Task: estimate the r2SCAN result for CuAg2Au8 intermetallic [C2/m, monoclinic].
Answer: ρλ figure of merit along the worst transport axis 10.9 ×10⁻¹⁶ Ω m²

Q: What does r2SCAN give for LaZn7 intermetallic [Immm, orthorhombic]?
A: The ρλ figure of merit along the worst transport axis is 17.0 ×10⁻¹⁶ Ω m².

Task: estimate the r2SCAN result for Ba3Pt8Au intermetallic [R3m, rhombohedral].
Answer: ρλ figure of merit along the worst transport axis 16.1 ×10⁻¹⁶ Ω m²

Q: What does r2SCAN give for Ti4Zn2In3 intermetallic [C2/m, monoclinic]?
A: The ρλ figure of merit along the worst transport axis is 65.7 ×10⁻¹⁶ Ω m².

Task: estimate the r2SCAN result for ScZrCu4Ga2 intermetallic [P-6m2, hexagonal].
Answer: ρλ figure of merit along the worst transport axis 25.1 ×10⁻¹⁶ Ω m²

Q: What does r2SCAN+rVV10 give for Y5In2Te2 (yttrium indium telluride) [Cmce, orthorhombic]?
A: The ρλ figure of merit along the worst transport axis is 73.2 ×10⁻¹⁶ Ω m² and the degree of spin polarization of the current is 99 %.

Task: estimate the r2SCAN result for Ca3YGa4 intermetallic [P4/mmm, tetragonal].
Answer: ρλ figure of merit along the worst transport axis 14.2 ×10⁻¹⁶ Ω m²

Q: What does r2SCAN give for ZrCuAu intermetallic [I4mm, tetragonal]?
A: The ρλ figure of merit along the worst transport axis is 45.9 ×10⁻¹⁶ Ω m².

Task: estimate the r2SCAN result for PrRh6Ge4 (praseodymium rhodium germanide) [P-6m2, hexagonal].
Answer: ρλ figure of merit along the worst transport axis 25.7 ×10⁻¹⁶ Ω m²

Q: What does r2SCAN give for Co3Ni12Ga intermetallic [P4/mmm, tetragonal]?
A: The ρλ figure of merit along the worst transport axis is 13.4 ×10⁻¹⁶ Ω m² and the degree of spin polarization of the current is 56 %.

Q: What does r2SCAN give for Fe3Ni12Cu intermetallic [P4/mmm, tetragonal]?
A: The ρλ figure of merit along the worst transport axis is 11.0 ×10⁻¹⁶ Ω m² and the degree of spin polarization of the current is 72 %.

Task: estimate the r2SCAN result for ZrRhZn2 intermetallic [Pmmn, orthorhombic].
Answer: ρλ figure of merit along the worst transport axis 16.9 ×10⁻¹⁶ Ω m²

Q: What does r2SCAN give for Sc3Co2Cu [P4/mmm]?
A: The ρλ figure of merit along the worst transport axis is 14.1 ×10⁻¹⁶ Ω m² and the degree of spin polarization of the current is 60 %.

Task: estimate the r2SCAN result for Sr2MgIr3As4 (strontium magnesium iridium arsenide) [P-4m2, tetragonal].
Answer: ρλ figure of merit along the worst transport axis 32.6 ×10⁻¹⁶ Ω m²

Q: What does r2SCAN give for Mg2IrGa6 intermetallic [P-3m1, trigonal]?
A: The ρλ figure of merit along the worst transport axis is 19.2 ×10⁻¹⁶ Ω m².

Task: estimate the r2SCAN result for Sc3IrZn2 [Cmmm].
Answer: ρλ figure of merit along the worst transport axis 18.8 ×10⁻¹⁶ Ω m²